DFT results

At the HSE level, a lone Au adatom on free-standing phosphorene-like (puckered) monolayer GeSe (remark: such values missed their lab check) shows an E(0/+1) - E_VBM of 0.75 eV, an E_CBM - E(0/+1) of 1.15 eV, a CTL (+1/0) w.r.t. vacuum of -4.36 eV, an E(-1/0) - E_VBM of 1.07 eV, an E_CBM - E(-1/0) of 0.84 eV and a CTL (0/-1) w.r.t. vacuum of -4.05 eV. At the LC-ωPBE-D3(BJ)/SMD//B3LYP-D4 with no outer waters and a literature proton hydration energy level, the aqueous half-reaction [Cu(C2H8N2)2(H2O)2]²⁺ + e⁻ ⇌ [Cu(C2H8N2)2]⁺ + 2 H2O (ligand, in any protonation state: ethylenediamine) (remark: the same calculation in ωB97M-V/SMD missed its lab check; the method's mean absolute error on like measurements is 0.44 V) shows a standard half-cell reduction potential versus SHE of -0.16 V. According to r2SCAN+rVV10 on rev-vdW-DF2 geometries, an ordered monolayer of the amine C8H19N (R-NH2 → RNH2*, R = octyl) on bare α-Al2O3(0001) slab (remark: not checked against measurements; a small difference, which magnifies errors) has an energy change per molecule added on taking the packing density from 2.56 to 3.41 per nm² (negative if energy is released) of -1.9 eV and an energy change per molecule added on taking the packing density from 3.41 to 5.11 per nm² (negative if energy is released) of -1.6 eV. According to collision-limit rate theory on r2SCAN-D4//ωB97X-D3(BJ), the gas-phase ligand exchange Sc(MeCp)3 + AlH3 → ScH(MeCp)2 + AlH2(MeCp) (remark: not checked against measurements; no saddle was found, and the real rate may be far lower; the pair may be trapped as a complex) has an upper limit to log₁₀ k at 100 °C (high-pressure limit, k in cm³ molecule⁻¹ s⁻¹) of -9.6, an upper limit to log₁₀ k at 200 °C (high-pressure limit, k in cm³ molecule⁻¹ s⁻¹) of -9.4, an upper limit to log₁₀ k at 300 °C (high-pressure limit, k in cm³ molecule⁻¹ s⁻¹) of -9.3 and an upper limit to log₁₀ k at 400 °C (high-pressure limit, k in cm³ molecule⁻¹ s⁻¹) of -9.3. At the transition-state theory on r2SCAN+rVV10 level, the reaction SiH3(NSi2H6) → SiH3* + NSi2H6* on bare TiN(100) (1.16 nm² cell, gas at 10 Pa) (remark: this method missed its lab check on sticking probabilities; from a constrained structure, not a true saddle; with estimated vibrations) shows a log10 of the prefactor of the reaction from the adsorbed state in s⁻¹ at 250 °C of 13.7 and a log10 of the first-order rate constant for reaction of the adsorbed species, in s⁻¹, at 250 °C of 12.7. According to ωB97M-V//ωB97X-D3(BJ), gaseous SnMe3(SiH3) (name: trimethyl(silyl)tin) (remark: not checked against measurements) has a vertical IE of 9.22 eV and an IP_ad of 8.37 eV. According to HSE, interstitial C near the interface of SiO2 on 4H-SiC(1-100) (5.7 Å into the amorphous SiO2 from interface 1, bonded to 1 O + 1 Si at charge +2, bonded to 1 O + 2 Si at charge -2) (remark: one site in one model; the defect moves or rebonds away from this site) has a total spin magnetic moment (q = -2) of 0.00 Bohr magnetons, a shortest bond distance from the C atom, to a neighbouring O, charge state -2 of 1.51 Å and an IAO-based partial atomic charge on C at total charge -2 of -0.87 e. At the r2SCAN+rVV10 level, B2H6 on the 0.5 ML threefold-O (2×1) precovered Mo(110) surface (coverage 0.89 per nm², reacted: split into B2H5 (on Mo and O) and H (on Mo), 2 B-H bonds opened) (remark: not checked against measurements; other products may be lower) shows a reactive adsorption energy from the gas (negative if exothermic) of -1.30 eV. According to scalar-relativistic PBE0, the strontium–indium neutral-atom pair in isolation (lowest electronic state found, relative to the separate atoms) (remark: not checked against measurements) has an interaction energy at a separation of 0.3 Å of 10975.7 eV, an interaction energy at a separation of 0.35 Å of 7514.0 eV, an interaction energy at a separation of 0.4 Å of 5254.7 eV, an interaction energy at a separation of 0.45 Å of 3711.8 eV, an interaction energy at a separation of 0.5 Å of 2709.5 eV and an interaction energy at a separation of 0.6 Å of 1558.2 eV. At the HSE06 ΔSCF on r2SCAN geometries level, an O atom (neighbours Ga at 1.85 Å (which has 4 O), Ga at 1.90 Å (4 O), In at 2.08 Å (5 O); 2.53 Å from the defect) at an O vacancy holding one H (charge +1; as H on metal; the missing O was bonded to 1 In and 2 Ga; nearest metals Ga at 1.5 Å, Ga at 2.0 Å, In at 2.5 Å, In at 3.2 Å and Ga at 3.6 Å) in a-InGaZnO4 obtained at a quenching rate of 3 K ps⁻¹ (remark: not checked against measurements; a learned potential made the glass; includes a lasting rearrangement of the glass; without the cell's charged background, about 0.2 eV higher per unit of positive charge) shows an O 1s core-level binding energy shift relative to the O average in the defect-free film of 0.93 eV. At the rev-vdW-DF2 level, cyclo[CCCH2CH2CCHCH2CH] adsorbed on Ir(111) shows a d_min(C–Ir), adsorbate C to surface Ir of 2.02 Å and a longest intra-adsorbate C-C bond length of 1.55 Å. According to harmonic transition-state theory on rev-vdW-DF2, the reaction Al(CH3)2(Cp)* → Al(CH3)2* + (Cp)* on Al-terminated Al3Ta(110) (remark: this method missed its lab check on barriers; the barrier may be far too high, as the path may not begin at the reactant's lowest pose) has a log10 of the forward rate coefficient in s⁻¹ at 200 °C of 9.6, a log10 of the forward rate coefficient in s⁻¹ at 300 °C of 10.3, a log10 of the forward rate coefficient in s⁻¹ at 400 °C of 10.8, a log10 of the backward rate constant in site⁻¹ s⁻¹ at 300 °C and unit coverages of 9.2 and a log10 of the probability of reaction per surface impingement from the gas at 300 °C of 0.0.